DFT results

Formula & Space group & Functional & Result \\
\hline
CaLaCo$_{2}$Ru$_{2}$ & Imm2, no. 44 & DFT-PBEsol & D$_{calc}$ 8.33 g/cm³; ΔE vs. competing phases 105 meV per atom; N(E$_{F}$) 1.06 per eV per atom \\
Pt2GaSe5F & Cm & r2SCAN+rVV10 & D$_{calc}$ 7.83 g/cm³; ΔE vs. competing phases 25 meV per atom; cohesive energy of the solid 4.13 eV per atom; N(E$_{F}$) 0.03 per eV per atom \\
Sr$_{2}$Ru$_{2}$O$_{7}$ & Fd$\bar{3}$m, no. 227 & DFT-r2SCAN & D$_{calc}$ 5.71 g/cm³; ΔE vs. competing phases 81 meV per atom; cohesive energy of the solid 5.17 eV per atom; N(E$_{F}$) 0.22 per eV per atom \\
Sr$_{3}$NiO$_{3}$(O$_{2}$) & Pmm2, no. 25 & r2SCAN+U & D$_{calc}$ 5.12 g/cm³; ΔE vs. competing phases 116 meV per atom \\
Y$_{2}$NiSiO$_{6}$ & C2/c, no. 15 & r2SCAN+U & D$_{calc}$ 4.74 g/cm³; ΔE vs. competing phases 93 meV per atom \\
Ca$_{2}$Ag$_{2}$SiO$_{5}$ & C2/m, no. 12 & DFT-r2SCAN & D$_{calc}$ 4.52 g/cm³; ΔE vs. competing phases 123 meV per atom; cohesive energy of the solid 5.13 eV per atom \\
Li$_{4}$CaSeI$_{4}$ & P3m1, no. 156 & DFT-r2SCAN & D$_{calc}$ 3.49 g/cm³; ΔE vs. competing phases 37 meV per atom; cohesive energy of the solid 3.13 eV per atom \\
CaAu$_{3}$BiF$_{2}$ & Pm, no. 6 & DFT-r2SCAN & D$_{calc}$ 10.98 g/cm³; ΔE vs. competing phases 60 meV per atom; cohesive energy of the solid 4.10 eV per atom; N(E$_{F}$) 0.20 per eV per atom \\
Tl2Ba2GeSe5 & Immm & DFT-r2SCAN & D$_{calc}$ 5.95 g/cm³; ΔE vs. competing phases 213 meV per atom; cohesive energy of the solid 3.52 eV per atom; N(E$_{F}$) 0.10 per eV per atom \\
Sn2C & P-3m1 & DFT-r2SCAN & D$_{calc}$ 4.90 g/cm³; ΔE vs. competing phases 50 meV per atom; cohesive energy of the solid 4.66 eV per atom; N(E$_{F}$) 0.07 per eV per atom \\
FeScTaO$_{5}$ & Cmc2$_{1}$, no. 36 & r2SCAN+U & D$_{calc}$ 5.83 g/cm³; ΔE vs. competing phases 35 meV per atom \\
Co$_{2}$NbTe$_{6}$ & P6$_{3}$/mmc, no. 194 & r2SCAN+rVV10 & D$_{calc}$ 7.49 g/cm³; ΔE vs. competing phases 21 meV per atom; cohesive energy of the solid 3.82 eV per atom; N(E$_{F}$) 0.54 per eV per atom \\
Hg$_{2}$XeF$_{6}$ & Cmce, no. 64 & DFT-r2SCAN & D$_{calc}$ 6.82 g/cm³; ΔE vs. competing phases 62 meV per atom; cohesive energy of the solid 1.90 eV per atom \\
SmCuO$_{3}$ & Pnma, no. 62 & r2SCAN+U & D$_{calc}$ 7.33 g/cm³; ΔE vs. competing phases 53 meV per atom \\
Cu$_{4}$IrO$_{4}$ & Pmm2, no. 25 & DFT-r2SCAN & D$_{calc}$ 8.57 g/cm³; ΔE vs. competing phases 44 meV per atom; cohesive energy of the solid 4.43 eV per atom; N(E$_{F}$) 0.16 per eV per atom \\
Y$_{2}$ZnGeO$_{6}$ & Pca2$_{1}$, no. 29 & DFT-r2SCAN & D$_{calc}$ 5.43 g/cm³; ΔE vs. competing phases 28 meV per atom; cohesive energy of the solid 5.90 eV per atom \\
Zr$_{2}$Te$_{5}$ & C2/m, no. 12 & r2SCAN+rVV10 & D$_{calc}$ 6.88 g/cm³; ΔE vs. competing phases 14 meV per atom; cohesive energy of the solid 4.41 eV per atom; N(E$_{F}$) 0.20 per eV per atom \\
CsNdTe$_{4}$ & P4/nbm, no. 125 & r2SCAN+rVV10 & D$_{calc}$ 5.71 g/cm³; ΔE vs. competing phases 1 meV per atom \\
SnWO3 & P-6 & r2SCAN+rVV10 & D$_{calc}$ 8.08 g/cm³; ΔE vs. competing phases 66 meV per atom; cohesive energy of the solid 5.92 eV per atom \\
ZrTiVO$_{6}$ & P2/c, no. 13 & r2SCAN+U & D$_{calc}$ 5.09 g/cm³; ΔE vs. competing phases 7 meV per atom \\
LiMn$_{2}$Ga & Fm$\bar{3}$m, no. 225 & DFT-r2SCAN & D$_{calc}$ 5.40 g/cm³; ΔE vs. competing phases 6 meV per atom; cohesive energy of the solid 2.92 eV per atom; N(E$_{F}$) 0.16 per eV per atom \\
CrTh4O8 & P-4 & DFT-r2SCAN & D$_{calc}$ 9.46 g/cm³; cohesive energy of the solid 7.60 eV per atom; N(E$_{F}$) 0.057 per eV per atom \\
RhVS$_{3}$ & P2$_{1}$/m, no. 11 & r2SCAN+rVV10 & D$_{calc}$ 4.92 g/cm³; ΔE vs. competing phases 57 meV per atom; cohesive energy of the solid 4.89 eV per atom \\
CuPd$_{2}$Te$_{2}$ & C2, no. 5 & r2SCAN+rVV10 & D$_{calc}$ 8.55 g/cm³; cohesive energy of the solid 3.84 eV per atom; N(E$_{F}$) 0.578 per eV per atom \\